First-principles data

Within spin-polarised G0W0 from HSE06, orthorhombic Cl₂CrSe₂V (Pmm2, orthorhombic) (start: HSE06) is found to have an energy of the lowest unoccupied d state relative to the CBM (G0W0 on HSE06) of 0.00 eV.
cubic GeNi₂O₄ (Fd-3m, cubic) was studied in DFT (HSE06), where its HSE06 starting-point band gap for G0W0 equals 3.90 eV.
Within r2SCAN meta-GGA, rhombohedral MgO₃Sn(11-26) (R3c, rhombohedral) (remark: may be polar) is found to have a surface energy per unit area of 1.9 J/m2.
tetragonal Au₈Sc (I4/mmm, tetragonal) was studied in r2SCAN meta-GGA, where its shear modulus equals 17 GPa and its Young modulus equals 50 GPa.
tetragonal Al₄CoFe₃ (P4/mmm, tetragonal) (transition: Néel) was studied in r2SCAN meta-GGA, where its energy of the spin-disordered state relative to the magnetically ordered state equals 86 meV per spin, its local magnetic moment size in the magnetically disordered state relative to the ordered state equals 96 % and its pressure change on spin disordering equals 0.3 GPa.
Within r2SCAN meta-GGA, trigonal Al₂CaGe₂O₈ (P-3, trigonal) is found to have a volumetric mass density of 3.43 g/cm³, a signed distance to the hull of all other phases (positive above) of 42 meV/atom and an E_coh of 5.72 eV/atom.
Ra3CrS5 (P63/mcm) was studied in r2SCAN meta-GGA, where its theoretical VBM–CBM gap equals 0.0 eV.
Within r2SCAN+rVV10, orthorhombic PbS₂Sn (Pmc2₁, orthorhombic) is found to have a bulk modulus B of 37 GPa.
Within r2SCAN+rVV10, Y2SeS2 (Immm) is found to have a net magnetic moment μ of 0.0 μB/atom.
rhombohedral Ag₆CrF₁₂(10-11) (R-3, rhombohedral) was studied in r2SCAN meta-GGA, where its vacuum work function equals 6.2 eV.
hexagonal Co₃N(10-10) was studied in r2SCAN meta-GGA, where its surface energy per unit area equals 1.8 J/m2.
Cu6I5Br (Cm) was studied in r2SCAN+rVV10, where its average volume per atom equals 26 Å3/atom.